formula, system, functional, "computed direct gap E_g,dir [eV]"
zhangpeishanite (BaFCl), "(100) surface plane, 11.1 Å film", LDA, 4.913